Simulation summary

yttrium zirconium oxide Y4Zr3O12 in P-1 by r2SCAN => elastic constant C24 8.6 GPa, elastic constant C25 -9.1 GPa, elastic constant C26 -0.7 GPa, elastic constant C34 2.7 GPa, elastic constant C35 19.9 GPa, elastic constant C36 -14.0 GPa
K3Gd(C2O4)3·3H2O in P-1 by r2SCAN+rVV10 => elastic constant C11 49.2 GPa, elastic constant C12 26.9 GPa, elastic constant C13 26.2 GPa, elastic constant C22 42.8 GPa, elastic constant C23 29.9 GPa, elastic constant C33 45.3 GPa
yttrium scandium sulfide Y3Sc2S7 in C2/m by r2SCAN => elastic constant C44 38.4 GPa, elastic constant C55 38.9 GPa, elastic constant C66 63.2 GPa, elastic constant C15 -3.8 GPa, elastic constant C25 -1.3 GPa, elastic constant C35 2.0 GPa
LaSc3Al8 in P3m1 by r2SCAN => elastic constant C11 174 GPa, elastic constant C12 41.7 GPa, elastic constant C13 49.3 GPa, elastic constant C33 135 GPa, elastic constant C44 65.5 GPa, elastic constant C14 1.3 GPa
YScO2S in P4mm by r2SCAN => elastic constant C11 204 GPa, elastic constant C12 63.8 GPa, elastic constant C13 69.7 GPa, elastic constant C33 156 GPa, elastic constant C44 16.7 GPa, elastic constant C66 83.3 GPa
BaAg2VSeS3 in P1 by r2SCAN => elastic constant C11 60.2 GPa, elastic constant C12 32.7 GPa, elastic constant C13 30.9 GPa, elastic constant C22 52.7 GPa, elastic constant C23 22.4 GPa, elastic constant C33 63.7 GPa
barium gold germanide Ba2Au3Ge in Pmm2 by r2SCAN => elastic constant C44 17.0 GPa, elastic constant C55 19.8 GPa, elastic constant C66 17.4 GPa
copper zinc oxide Cu2ZnO3 in Pmmn by r2SCAN => elastic constant C44 26.0 GPa, elastic constant C55 50.9 GPa, elastic constant C66 83.4 GPa
La-Y-Rh compound LaYRh in P2_1/c by r2SCAN => elastic constant C11 84.1 GPa, elastic constant C12 42.7 GPa, elastic constant C13 43.3 GPa, elastic constant C22 88.9 GPa, elastic constant C23 39.2 GPa, elastic constant C33 76.7 GPa
(NH4)2TiP4O13 in P-1 by r2SCAN+rVV10 => elastic constant C24 7.0 GPa, elastic constant C25 2.0 GPa, elastic constant C26 -8.1 GPa, elastic constant C34 4.0 GPa, elastic constant C35 0.5 GPa, elastic constant C36 -1.3 GPa
Sc2RuSi2 in C2/m by r2SCAN => elastic constant C46 -0.7 GPa
C5H5AgN2O2 in P2_1/c by r2SCAN+rVV10 => elastic constant C44 9.3 GPa, elastic constant C55 20.7 GPa, elastic constant C66 8.3 GPa, elastic constant C15 22.4 GPa, elastic constant C25 7.7 GPa, elastic constant C35 9.8 GPa
V-Zn-Sn compound V12ZnSn3 in Pmmm by r2SCAN => elastic constant C11 241 GPa, elastic constant C12 62.0 GPa, elastic constant C13 59.7 GPa, elastic constant C22 237 GPa, elastic constant C23 60.5 GPa, elastic constant C33 232 GPa
yttrium hafnium nitride Y5HfN6 in C2/m by r2SCAN => elastic constant C46 2.5 GPa
Cr4OF11 in P2 by r2SCAN+U => elastic constant C44 31.3 GPa, elastic constant C55 33.8 GPa, elastic constant C66 102 GPa, elastic constant C15 -14.0 GPa, elastic constant C25 -10.8 GPa, elastic constant C35 -21.7 GPa
monoclinic vaterite (CaCO3) in C2/c by r2SCAN => elastic constant C44 19.7 GPa, elastic constant C55 33.1 GPa, elastic constant C66 22.2 GPa, elastic constant C15 -7.4 GPa, elastic constant C25 -4.4 GPa, elastic constant C35 -6.7 GPa
CHKN4O in P2_1/c by r2SCAN+rVV10 => elastic constant C46 8.3 GPa
KSbS2 in C2/c by r2SCAN+rVV10 => elastic constant C46 -0.1 GPa
Zr8C5N3 in R-3m by r2SCAN => elastic constant C11 484 GPa, elastic constant C12 121 GPa, elastic constant C13 128 GPa, elastic constant C33 472 GPa, elastic constant C44 186 GPa, elastic constant C14 -8.2 GPa
La4B4Cl5 in C2/m by r2SCAN => elastic constant C11 32.6 GPa, elastic constant C12 7.6 GPa, elastic constant C13 22.7 GPa, elastic constant C22 161 GPa, elastic constant C23 17.4 GPa, elastic constant C33 84.1 GPa
Cd2GeP4 in Pnma by r2SCAN => elastic constant C11 84.1 GPa, elastic constant C12 29.0 GPa, elastic constant C13 47.3 GPa, elastic constant C22 131 GPa, elastic constant C23 45.2 GPa, elastic constant C33 111 GPa
Sc-Ti-Ir compound Sc3TiIr4 in P4/mmm by r2SCAN => elastic constant C11 322 GPa, elastic constant C12 92.1 GPa, elastic constant C13 145 GPa, elastic constant C33 269 GPa, elastic constant C44 83.5 GPa, elastic constant C66 75.0 GPa
FeSb2F8 in P-1 by r2SCAN+U+rVV10 => elastic constant C44 34.7 GPa, elastic constant C55 18.0 GPa, elastic constant C66 21.0 GPa, elastic constant C14 5.5 GPa, elastic constant C15 6.4 GPa, elastic constant C16 1.6 GPa
nickel manganese fluoride NiMnF6 in R-3 by r2SCAN+U => elastic constant C15 -8.9 GPa